| formula | space group | case | method | E$_{form}$ [eV/atom] | observed |
|---|---|---|---|---|---|
| intermetallic URh2Sn | I4/mmm | - | r²SCAN | -0.56 | - |
| NaTiVF$_{6}$ | P1 | - | r²SCAN+U | -3.29 | - |
| MnPd3Ge | P4/nmm | - | PBE | -0.36 | - |
| ZrMoSb | Pnma | - | r²SCAN | -0.36 | - |
| TlAlCl$_{4}$ | I4$_{1}$/a | - | r²SCAN+rVV10 | -1.69 | - |
| LaAu$_{2}$ | P$\bar{6}$2m | NSP calculation | r²SCAN | -0.86 | - |
| CrW$_{2}$O$_{6}$ | P4$_{2}$/mnm | - | r²SCAN+U | -2.17 | - |
| kyawthuite (BiSbO$_{4}$) | C2/c | - | r²SCAN+rVV10 | -1.59 | - |
| MgTi$_{2}$TaN$_{5}$ | Cm | - | r²SCAN+rVV10 | -1.50 | - |
| Na3LaSb2 | P21/m | - | r²SCAN+rVV10 | -0.83 | - |
| CsNaCoI$_{4}$ | I$\bar{4}$ | - | HSE06 | -1.17 | - |
| Gd$_{2}$Os$_{5}$Ga$_{9}$ | I4/mmm | - | r²SCAN | -0.35 | - |
| MnMoO$_{4}$ | Cmmm | - | r²SCAN+U | -2.01 | MnMoO4 (C2/m): formation enthalpy = -1192 kJ/mol (298 K) |
| V2TeSeI2 | Imm2 | - | r²SCAN+rVV10 | -0.74 | - |
| CrTi$_{2}$O$_{5}$ | Cmcm | - | r²SCAN+U | -2.93 | - |
| CdGeN$_{2}$ | Pmc2$_{1}$ | - | HSEsol | -0.04 | - |